Simulation summary

r²SCAN predicts that MgHfPt6 [P4/mmm, no. 123] has an atomic volume of 15.6 Å3/atom.
r²SCAN gives ScTaPd6 [P4/mmm, no. 123] an atomic volume of 15.4 Å3/atom.
r2SCAN+U predicts that CaFeSn2O6 [P4_2/nmc, no. 137] has an atomic volume of 11.8 Å3/atom.
r²SCAN gives LaAu9In2 [R-3m, no. 166] an atomic volume of 20.6 Å3/atom.
r²SCAN gives Ti8Ni3Ru [P4/mmm, no. 123] an atomic volume of 14.6 Å3/atom.
r2SCAN+rVV10 gives Fr2InCl4 [I4/mmm, no. 139] an atomic volume of 35.7 Å3/atom.
r²SCAN predicts that Y2AgIn [P4/mmm, no. 123] has an atomic volume of 25.3 Å3/atom.
r²SCAN predicts that GdTaSi [P4/nmm, no. 129] has an atomic volume of 21.0 Å3/atom.
r2SCAN+rVV10 predicts that AlPoAt [P2_1/c, no. 14] has an atomic volume of 38.6 Å3/atom.
r2SCAN+rVV10 gives BaIn4Bi2 [P4_2/mnm, no. 136] an atomic volume of 31.8 Å3/atom.
r²SCAN gives CrMn3Co4 [I4/mmm, no. 139] an atomic volume of 11.9 Å3/atom.
r2SCAN+U+rVV10 gives Cu3NiBr8 [C2/m, no. 12] an atomic volume of 24.3 Å3/atom.
r²SCAN gives Sm3Ga5O12 [Ia-3d, no. 230] an atomic volume of 12.0 Å3/atom.
r2SCAN+rVV10 predicts that Ni5SnSe2 [I4/mmm, no. 139] has an atomic volume of 15.2 Å3/atom.
r²SCAN predicts that La6Au2N [P2_1/c, no. 14] has an atomic volume of 29.8 Å3/atom.
r2SCAN+U predicts that SrCo3O6 [C2/m, no. 12] has an atomic volume of 11.9 Å3/atom.